r²SCAN+rVV10, harmonic predicts that K6CaTeSe3 in P6_3mc, no. 186 (element: K) has a r2SCAN rms vibrational amplitude of K per Cartesian direction at 298 K of 0.180 Å.